non-crystalline SiO₂ with 4.1 surface OH groups per square nanometer, reaction O-H* + Ti(NMe2)4 → O-Ti(NMe2)3* + HNMe2 (Ti(NMe2)4 = tetrakis(dimethylamido)titanium) at a full inhibitor layer of bis(dimethylamino)dimethylsilane (bound by SiMe2(NMe2)2 + H* → SiC4H12N* + C2H7N; 2.1 per nm²), at a gas pressure of 10 Pa, in a 1.45 nm² simulation cell by transition-state theory on optB88-vdW//r2SCAN+rVV10 (remark: not checked against measurements; an unconfirmed saddle; one patch of a glass that a learned potential made; the slab has a lower form; with estimated vibrations) -> log10 of the net rate per site in s⁻¹ at 150 °C, ignoring competing reactions 0.3, log10 of the net rate per site in s⁻¹ at 250 °C, ignoring competing reactions -0.5, log10 of the net rate per site in s⁻¹ at 350 °C, ignoring competing reactions -1.0